Computed values

r²SCAN run on In2WO6 (#13) finished: formation energy = -2.04 eV/atom
HSE06 run on CePtSn (P-62m) finished: calculated band gap = 0.00 eV